First-principles data

Compound, Symmetry, Case, Method, Electronic density of states near the Fermi level (within about 0.4 eV) [states/eV per atom]
Hf5In, P4/mmm, "Sc substituting for Hf (site 3 of 3), 1 in 20", optB88-vdW, 1.089
HfZrCu6, Pmm2, "neutral Cu vacancy (site 4 of 4), 32-atom cell", r²SCAN, 0.489